Q: What does DD-r2SCAN give for B substituting for Mg paired with B substituting for Mg in MgO (Fm-3m) (charge-state-specific ground-state geometry) (remark: the supercell may bias an open shell's anisotropy; not checked against measurements)?
A: The minimum dE_f/dε over defect orientations for biaxial tensile strain in the (001) plane, q = -1, EF at the VBM is -278 meV/%, the upper bound over defect orientations of the formation energy change per unit tensile biaxial strain in the (001) plane, charge -1, Fermi level at VBM is 54 meV/%, the strain derivative of the defect formation energy for uniaxial stress along [110] (tensile strain positive), charge state -1, EF at the VBM, minimum over defect orientations is -132 meV/% and the maximum strain derivative of the defect formation energy over orientations, uniaxial tension along [110], charge state -1, Fermi level at the VBM is 121 meV/%.

Task: estimate the r2SCAN with HSE06 band edges result for a P interstitial defect in baddeleyite (ZrO2) (under the most favourable growth conditions for the dopant, Δμ_P = 0 eV relative to the elemental phase) (remark: a lower state may be missing; not checked against measurements).
Answer: formation energy ΔEf with the Fermi level at the center of the bandgap 2.44 eV

Q: What does r2SCAN+rVV10 give for a gain peak (mostly the rock of CH3 bonded to N) in the infrared difference spectrum (after less before, reacting groups only, field normal to the surface, 20 cm-1 line width) of the step O-H* + Hf(NEtMe)4 → O-Hf(NEtMe)3* + HNEtMe on a-SiO2 surface at a coverage of 4.1 OH/nm² (1.5 nm² supercell) (remark: not checked against measurements; one small patch, and a learned potential made the glass; the product may have lower forms)?
A: The IR intensity gain per cell, expressed as a single line of equal peak height is 26 km/mol.

Q: What does RPBE on r2SCAN geometries give for Ge diffusing by the vacancy mechanism in TiSi2 (Fddd) (substituting for Si, as a complex with a vacant Si site, axes ordered a < b < c) (remark: not checked against measurements)?
A: The solute–vacancy binding energy (positive = attractive) is 0.15 eV.

Q: What does r2SCAN meta-GGA give for Zn at the Σ7 symmetric tilt GB with (321) boundary plane and [-111] rotation axis in fcc Cu (one solute per 0.96 nm² of boundary area) (remark: only its sign was checked against measurements)?
A: The effect of solute on work of separation, per solute atom, Rice-Wang (positive = cohesion-enhancing, negative = embrittling), ground-state solute site on either fracture surface is -0.19 eV and the change in work of separation per area, solute in the most favourable surface site on either side of the fracture is -0.03 J/m2.

Task: estimate the transition-state theory on r2SCAN+rVV10 result for the reaction Al-O + H2O → Al-OH + H-O of one molecule with one Al-O bond in amorphous-phase Al2O3 (one bond selected for low TS and product energies, r = 1.83 Å, CN(attacked Al) = 5 O, CN(leaving O) = 3 Al, angles to the bond at the leaving atom 118° and 148°) (remark: not checked against measurements; a learned potential made the glass; other bonds change too; may be several orders of magnitude too high; the search is unsure in glasses with a metal; no tunnelling or back reaction).
Answer: log10 of the reaction rate constant k in s⁻¹ at 25 °C, starting from the molecular precursor state beside the bond 11.4

Q: What does LDA on r2SCAN+rVV10 geometries give for a slab model of the orthorhombic Pca21 HfO2 (001) surface (free-standing, 6 cation layers) (polar axis ∥ c, 2 (O → 2 F)/26 Å² on each face, +/− faces defined by as-cut P) (remark: not checked against measurements; the film left that phase as it relaxed, and what it became depends on the search)?
A: The surface excess energy per unit area, averaged over the top and bottom surfaces and referenced to the crystal and free HF and H2O at 0 K is -1.592 J/m2, the formation energy relative to bulk monoclinic P21/c and gas-phase HF and H2O at 0 K is -385.4 meV per cation and the vacuum level difference between the polar faces (positive minus negative) is 0.00 eV.

Task: estimate the HSE06 on r2SCAN geometries result for an O atom (bonded to 3 In and 1 Zn; 3.74 Å from the defect) at interstitial H (charge -1; as a hydroxyl; nearest metals Zn at 2.5 Å, In at 2.6 Å, In at 2.6 Å, In at 3.0 Å and In at 3.3 Å) in amorphous InGaZnO_x (In/Ga/Zn molar ratio 10/1/1) (remark: such values missed their lab check; a learned potential made the glass; it may ionize in a larger cell; metals trap two of the electrons, and in HSE06 such forms are almost never as stable as charge +1).
Answer: ¹⁷O quadrupole coupling C_Q (eQV_zz/h) -2.98 MHz

Q: What does r2SCAN meta-GGA give for vanadium substituting for Ga in InGaZnO4 (P2/m) (cation-ordered supercell, global-minimum configuration found per charge state) (remark: not checked against measurements)?
A: The lowest eigenvalue of the elastic dipole tensor in charge state +2, with the Fermi level at the VBM (positive for lattice expansion) is 0.3 eV, the intermediate principal double-force moment of the defect (elastic dipole, positive = expansive), charge +2, Fermi level at the top of the valence band is 3.6 eV and the maximum eigenvalue of the elastic dipole tensor Pij for q = +2 and EF = E_VBM (positive = expansive) is 12.5 eV.

Task: estimate the CCSD(T)//PBE0-D3(BJ) result for the gas-phase reaction MoO2F2 → MoO2F + F.
Answer: ΔH_298K of reaction 537.6 kJ mol⁻¹

Task: estimate the HSE06 hybrid DFT result for Se on N's site in beta-Si3N4 (P63/m) (on the N site with 3 Si neighbours at a mean 1.74 Å, net spin 0 μB at charge -1 and 1 μB at charge -2, in a metastable form at charge -1) (remark: it has rearranged away from the named sites; one charge is never the lowest (negative U); from an extrapolated curve; such barriers missed their lab check, and real ones can be far lower).
Answer: electron capture barrier Eb (classical, CCD, initial charge state q = -1) 0.03 eV

Q: What does LAK give for Ca5Ag3 (I4/mcm) (r2SCAN structure)?
A: The product of bulk resistivity and electron mean free path for current along a, with constant mean free path is 19.6 ×10⁻¹⁶ Ω m², the (ρ₀λ)_c, constant mean free path is 22.9 ×10⁻¹⁶ Ω m² and the ρ×λ figure of merit (constant mean free path, from the isotropic average of the conductivity tensor) is 20.6 ×10⁻¹⁶ Ω m².

Q: What does PBEsol at r2SCAN's lattice give for C on O's site next to C on O's site in β-Ga2O3 (C2/m) (charge +2, at a 3-fold site of O, C1 symmetry)?
A: The d(C–C) at the defect is 1.258 Å.

Task: estimate the PBEsol on rescaled r2SCAN geometries (VASP) result for K interstitial at the (111) CTB in Si (Fd-3m) (charge state +1) (remark: not checked against measurements).
Answer: E_seg at the most favorable fault site, negative for attraction to the fault -1.479 eV

Task: estimate the transition-state theory on r2SCAN+rVV10 result for bis(ethylcyclopentadienyl)ruthenium adsorbed on TiN(111) surface with a full O monolayer at bulk-continuation N sites, one in three O present as O-H (0.93 nm² surface unit cell) (remark: not checked against measurements; crowded by its periodic images).
Answer: Arrhenius desorption activation energy of the intact molecule at 250 °C 1.19 eV, log10 A (s⁻¹), molecular desorption, 250 °C 17.7, log10 k_des (k_des in s⁻¹) for desorption of the intact molecule at 150 °C 3.5, log10 k_des (k_des in s⁻¹) for desorption of the intact molecule at 250 °C 6.2, log10 k_des (k_des in s⁻¹) for desorption of the intact molecule at 350 °C 8.0 and log10 k_des (k_des in s⁻¹) for desorption of the intact molecule at 450 °C 9.3

Task: estimate the harmonic transition-state theory on optB88-vdW//rev-vdW-DF2 result for the reaction Mo(Cp)* + H* → Mo* + CpH* on Mo(111) (remark: the same calculation in rev-vdW-DF2 missed its lab check on barriers; only an estimate, as no saddle converged).
Answer: log10 of the forward rate constant in site⁻¹ s⁻¹ at 200 °C and unit coverages -10.2, log10 of the forward rate constant in site⁻¹ s⁻¹ at 300 °C and unit coverages -6.3, log10 of the forward rate constant in site⁻¹ s⁻¹ at 400 °C and unit coverages -3.5 and log10 of the site-normalized backward rate constant in s⁻¹ at unit coverages, 300 °C 5.3